Computed values

Formula & Symmetry & Case & Functional & Remark & Result \\
\hline
dissociation of adsorbed cyclo[CH(SiH)CHCHCHCH] into adsorbed Cp and SiH on Si-terminated IrSi(011) (lattice parameters b < a < c) & - & - & harmonic transition-state theory on RPBE//rev-vdW-DF2 & the saddle has no imaginary mode on a rigid slab & log₁₀ of the forward rate constant k_f (s⁻¹) at 200 °C 8.9; log₁₀ of the forward rate constant k_f (s⁻¹) at 300 °C 9.6; log₁₀ of the forward rate constant k_f (s⁻¹) at 400 °C 10.1; log10 of the reverse reaction rate per site in s⁻¹ at unit coverages and 300 °C 9.2 \\
Ir (iridium) & Fm-3m & exchange of a solute Ge atom with a neighboring Ir vacancy, 2.72 Å jump with fractional vector 0, 0.5, 0.5 & RPBE + a wind-force scattering model & the same calculation in r2SCAN missed its lab check; its sign is often wrong in transition metals & wind effective valence times resistivity, K, with the current parallel to the atomic jump (negative sign for a wind force along the electron flow) 40 μΩ-cm \\
dehydrated amorphous SiO2 with strained, exposed Si sites and 1.4 free OH/nm² & - & C atom (in C3H9HfO3; bonded to 3 H and O; C-O 1.45 Å) of reacted Hf(OMe)4 (split into C3H9HfO3 (on O and Si) and CH3O (on Si)), coverage 0.69 per nm² & r2SCAN on r2SCAN+rVV10 geometries & one small patch, and a learned potential made the glass; the surface is metastable, as it has a lower form; other products may be lower & ground-state q_Bader(C) 0.40 e; final-state Bader charge of C, including the core-hole charge -0.61 e; extra electrons in the adsorbate's Bader volumes with the core hole relative to the ground state (overestimate of charge transfer) 0.13 \\
Al_i in amorphous Si2N2O & - & charge 0, mean over cells & DD-PBE0 on r2SCAN geometries & not checked against measurements; a learned potential made the glass; a saddle is unconfirmed; a lower path may be missing; charge or spin leaves the guest in some cells; the guest binds to a flaw of the glass in some cells & E_m for migration 10 Å away from the lowest-energy site 4.48 eV \\
monoclinic ZrO2, space group P21/c, with Mg on 3.12% and Ta on 6.25% of cation sites & - & stress-free, one quasi-random Zr29Ta2MgO64 cell & r2SCAN+rVV10 & not checked against measurements & VRH bulk modulus 167 GPa; Hill average of the shear modulus, μ_H 92 GPa \\
AlMeCl2 adsorbed on bare W(110) & - & coverage 0.88 per nm², intact & r2SCAN+rVV10 & at best metastable, as a reacted form is lower in r2SCAN+rVV10 & deformation energy of the surface 0.17 eV; E(adsorbate in adsorbed geometry) − E(relaxed free adsorbate) 1.53 eV; adsorbate-surface interaction energy relative to the deformed fragments -4.35 eV; nonlocal correlation contribution to the adsorption energy (dispersion) -0.51 eV \\
gas-phase reaction GaH2(OMe) → GaH3 + HCHO & - & - & ωB97M(2)//PBE0-D3(BJ) & not checked against measurements & enthalpy of reaction at 298 K 151.2 kJ/mol \\
the aqueous conversion of [LaF4(H2O)3]⁻ (distorted pentagonal bipyramidal, singlet) to [LaF4(H2O)]⁻ (trigonal bipyramidal, singlet) & - & balanced by liquid water & ωB97M-V/SMD//B3LYP-D4 with no outer waters & not checked against measurements & Gibbs energy change under standard-state conditions at 25 °C -12.9 kJ/mol \\